Simulation summary

Task: estimate the ωB97M-V/C-PCM//B3LYP-D4 result for the aqueous oxidation of the Ge-Si bond of GeH(OH)2-SiH3 (a cluster model of SiGe) by H2O2 with F⁻ (3 further explicit waters, etchant at 1 mol/L, its parts already together, multistep oxidation) (remark: this method missed its lab check).
Answer: Gibbs energy of the fifth transition state relative to the separated reactants (Ge-O forms, O-O breaks and 2 H transfers, 25 °C) 46.9 kJ/mol and Gibbs free energy of the product complex relative to the separated reactants at 25 °C -452.6 kJ mol⁻¹

Task: estimate the HISS result for a substitutional P at the Si dangling-bond site (three N neighbours) near the interface between Si3N4 and the polar faces of GaN (GaN(000-1)/a-Si3N4, N face, interface 2, distance 5.1 Å into a-Si3N4) (remark: one site in one model; the defect moves or rebonds away from this site; the same calculation in HSE06 missed its lab check).
Answer: thermodynamic charge-state transition energy (+2/0) from the valence band top of GaN 1.42 eV

Q: What does rev-vdW-DF2//r2SCAN+rVV10 give for the reaction O-Fe(C5H5)* + H2O → O-Fe(OH)* + CpH (co-reactant's ligand exchange; following O-H* + FeCp2 → O-Fe(C5H5)* + CpH; the grafted Fe is bonded to one O and one OH of the surface) on α-cristobalite SiO2(101) terminated by 4.9 non-geminal single silanol groups per nm² (1.63 nm² simulation cell) (remark: not checked against measurements)?
A: The reactant adsorption energy (negative if bound) is -0.76 eV, the overall reaction energy, from separated reactants to separated products is 0.49 eV, the E(separated products, best site found) − E(separated reactants) is 0.26 eV, the E(adsorbed products) − E(separated reactants), before desorption is -0.50 eV and the desorption energy E_des (gaseous product) is 0.98 eV.

Task: estimate the DD-PBE0 on HSE06 geometries result for the (H_i + C_B) complex in h-boron nitride (at the measured lattice, charge +1, spin 1/2, about C3v symmetry, nucleus: N with 3 B at 1.47 Å, 1.79 Å from the atom with the most spin) (remark: this charge is never the stable one).
Answer: a_iso(¹⁴N) 13.1 MHz, nitrogen-14 anisotropic hyperfine parameter (A∥ − a)/2 5.96 MHz, e²Qq/h (¹⁴N) 0.80 MHz and ∫(ρ↑ − ρ↓) dV over the atom's Voronoi cell 0.107 electrons

Q: What does r2SCAN+rVV10 give for a shorted metal-ferroelectric-metal structure of Pca2_1 Hf0.5Zr0.5O2(001) with O-terminated IrO2(100) as top and bottom electrodes (6 cation planes thick, ordered alloy, rutile IrO2 strained to fit the film, abrupt single-domain model, polarization counted from cubic fluorite) (remark: not checked against measurements)?
A: The principal strain ε_min of the electrode constrained to the film lattice (negative if compressive) is -4.7 % and the higher principal epitaxial strain of the electrode on the film (tensile positive) is -2.9 %.

Task: estimate the DD-PBE0 on HSE06 geometries result for La on Hf's site next to Nb on Hf's site in monoclinic HfO2 in P21/c (charge +1, spin 1/2, about C1 symmetry, nucleus: Hf with 7 O at 2.02 to 2.22 Å, 2.22 Å from the atom with the most spin) (remark: the isotropic part lacks core polarization).
Answer: Hf-177 isotropic HFCC -7.55 MHz and ¹⁷⁷Hf anisotropic hyperfine parameter b (A∥ = a + 2b) -0.35 MHz

Q: What does HSE06-D3(BJ)//r2SCAN+rVV10 with a ωB97M-V cluster correction give for the reaction Si-H* + WCl5 → Si-WCl4* + HCl (ligand exchange on a hydrogen-ended surface) on H:Si(100)-2×1 with both atoms of every dimer singly terminated (computational cell spanning 1.18 nm^2) (remark: not checked against measurements)?
A: The forward barrier from the adsorbed state is 1.13 eV, the E_TS relative to the separated reactants is 0.17 eV, the reverse energy barrier from the product state before desorption is 0.58 eV and the overall activation energy (maximum energy increase from any state to any later state, including desorption) is 1.13 eV.

Q: What does rev-vdW-DF2 give for Bi_4 on clean β-Si3N4(0001) (unreacted with the surface) (remark: the same calculation in r2SCAN+rVV10 missed its lab check; the surface is metastable, as it has a lower form)?
A: The energy of the heaped or upright form relative to the flat-lying form is -0.57 eV.